formula & functional & remark & 0 K thermochemical limit for the reaction [eV] \\
\hline
gas-phase electron-impact dissociative ionization e + SeO(OH) → SeO⁺ + OH + 2e & r2SCAN-D4//ωB97X-D3(BJ) & not checked against measurements & 12.71 \\